Computed values

HSE06//r2SCAN+rVV10 predicts that (111)-oriented bixbyite Y₂O₃ hydroxylated to 3.1 bridging OH per nm² and then covered with 3.1 adsorbed HF per nm² (periodic surface cell, 1.94 nm² in area) (remark: a rebuilt layer, which a real surface needn't reach) has an E_vac(modified) − E_vac(unmodified), each relative to the potential deep in the slab of -0.42 eV.
rev-vdW-DF2//r2SCAN+rVV10 predicts that F-substituted, OH-terminated amorphous Al₂O₃ (rearranged, 3.6 OH nm⁻² replaced) (periodic surface cell, 1.11 nm² in area) (remark: a rebuilt layer, which a real surface needn't reach; one patch of a glass that a learned potential made) has an E_vac(modified) − E_vac(unmodified), each relative to the potential deep in the slab of 1.18 eV.
rev-vdW-DF2//r2SCAN+rVV10 gives Si(111), with one Cl on each top Si atom, after adsorbing 3.5 Cl per nm² (1.15 nm² cell) (remark: a rebuilt layer, which a real surface needn't reach; r2SCAN+rVV10 missed its lab check on level shifts) an E_vac(modified) − E_vac(unmodified), each relative to the potential deep in the slab of 0.22 eV.
r2SCAN+rVV10 gives initially bare AlN(10-10), after adsorbing 6.5 H per nm² (0.93 nm² cell) an E_vac(modified) − E_vac(unmodified), each relative to the potential deep in the slab of 0.63 eV.
r2SCAN+rVV10 gives a rearranged form of amorphous Si3N4 with NH2 and NH, after replacing 0.9 NH2 per nm² by Cl (1.16 nm² cell) (remark: one patch of a glass that a learned potential made) an E_vac(modified) − E_vac(unmodified), each relative to the potential deep in the slab of 0.17 eV.
r2SCAN+rVV10 predicts that initially bare Si0.5Ge0.5(100), with buckled dimers (p(2×2)), after adsorbing 0.8 HF per nm² (periodic surface cell, 1.23 nm² in area) (remark: one random arrangement of the alloy; this method missed its lab check on level shifts) has an E_vac(modified) − E_vac(unmodified), each relative to the potential deep in the slab of 0.10 eV.
r2SCAN+rVV10 gives InP (110) surface, bare before adsorption, with 12.2 × 10¹⁴ H atoms/cm² adsorbed (periodic surface cell, 1.47 nm² in area) (remark: a rebuilt layer, which a real surface needn't reach; this method missed its lab check on level shifts) an E_vac(modified) − E_vac(unmodified), each relative to the potential deep in the slab of -0.51 eV.
r2SCAN+rVV10 gives the clean rutile TiO₂(110) surface after O → 2 F exchange at 7.8 O sites per nm² (periodic surface cell, 1.15 nm² in area) (remark: a rebuilt layer, which a real surface needn't reach; sensitive to the slab's thickness) an E_vac(modified) − E_vac(unmodified), each relative to the potential deep in the slab of 1.45 eV.
HSE06//r2SCAN+rVV10 gives initially clean wurtzite-structure ZnO(101̄0) after S-for-O substitution at 0.7 nm⁻² (periodic surface cell, 1.34 nm² in area) an E_vac(modified) − E_vac(unmodified), each relative to the potential deep in the slab of 0.13 eV.
HSE06//r2SCAN+rVV10 gives initially bare m-HfO₂(1̄11) after adsorption of 0.8 HF/nm² (periodic surface cell, 1.31 nm² in area) (remark: a rebuilt layer, which a real surface needn't reach) an E_vac(modified) − E_vac(unmodified), each relative to the potential deep in the slab of -0.15 eV.
RPBE//r2SCAN+rVV10 predicts that In₂O₃(111) (bixbyite phase, fluorinated, 3.4 μ-F/nm²) + 4.5 adsorbed HF/nm² (periodic surface cell, 1.78 nm² in area) (remark: a rebuilt layer, which a real surface needn't reach) has an E_vac(modified) − E_vac(unmodified), each relative to the potential deep in the slab of 0.47 eV.
RPBE//r2SCAN+rVV10 predicts that initially clean m-ZrO₂(1̄11) after O → 2 Cl exchange at 3.0 O sites per nm² (periodic surface cell, 1.33 nm² in area) has an E_vac(modified) − E_vac(unmodified), each relative to the potential deep in the slab of 1.28 eV.
rev-vdW-DF2//r2SCAN+rVV10 gives the (0001) face of α-quartz (SiO₂), originally adsorbate-free and capped by Si-O-Si bridges, with 3.5 × 10¹⁴ O atoms/cm² each replaced by 2 Cl (periodic surface cell, 1.44 nm² in area) (remark: a rebuilt layer, which a real surface needn't reach) an E_vac(modified) − E_vac(unmodified), each relative to the potential deep in the slab of 0.21 eV.
RPBE//r2SCAN+rVV10 gives Br-substituted hydroxylated hexagonal La₂O₃(0001) (rearranged OH termination, 7.5 OH replaced per nm²) (periodic surface cell, 1.20 nm² in area) (remark: a rebuilt layer, which a real surface needn't reach) an E_vac(modified) − E_vac(unmodified), each relative to the potential deep in the slab of 1.59 eV.
r2SCAN+rVV10 predicts that the fluorinated rutile SnO₂(110) surface (4.7 terminal and 4.7 bridging F per nm²) after adsorption of 4.7 HF per nm² (periodic surface cell, 1.29 nm² in area) (remark: a rebuilt layer, which a real surface needn't reach; sensitive to the slab's thickness) has an E_vac(modified) − E_vac(unmodified), each relative to the potential deep in the slab of -0.32 eV.
r2SCAN+rVV10 predicts that HBr/a-InGaZnO₄ (coverage 12.0 nm⁻², clean starting surface) (periodic surface cell, 1.16 nm² in area) (remark: a rebuilt layer, which a real surface needn't reach; one patch of a glass that a learned potential made) has an E_vac(modified) − E_vac(unmodified), each relative to the potential deep in the slab of 1.27 eV.